DFT results

4H-SiC [P6₃mc, hexagonal], B_C, 4H polytype, charge +1, C3v symmetry
functional: r2SCAN
remark: may depend on the cell's size and k-points
mean distance from B to 4 Si neighbours (for the defect's B): 1.970 Å
net spin moment: 2 μB